Simulation summary

With binary-encounter-Bethe (BEB) theory on Hartree-Fock orbitals with an ωB97M-V threshold, we obtain for gaseous MoMeCl (name: chloro(methyl)molybdenum) (remark: not checked against measurements; Hartree-Fock's electronic state may differ from DFT's) a total ionisation cross section σ_ion for 10 eV electrons of 0.213 Å², a total ionisation cross section σ_ion for 12 eV electrons of 0.742 Å², a total ionisation cross section σ_ion for 15 eV electrons of 2.34 Å², a total ionisation cross section σ_ion for 20 eV electrons of 5.21 Å², a total ionisation cross section σ_ion for 30 eV electrons of 8.68 Å² and a total ionisation cross section σ_ion for 50 eV electrons of 11.2 Å².